DFT results

Si_Hf near the o-Hf0.5Zr0.5O2(100)/a-SiO2 interface, 0.1 Å into the amorphous SiO2 from interface 1, at a site bonded to 6 O | HISS (remark: one site in one model; a metastable level in HSE06; includes a wider rearrangement of the stack; not converged with the cell's size; the same calculation in HSE06 missed its lab check) | ε(0/-1) − E_VBM (orthorhombic Hf0.5Zr0.5O2) 6.20 eV | ε(-1/-2) − E_VBM (orthorhombic Hf0.5Zr0.5O2) 5.53 eV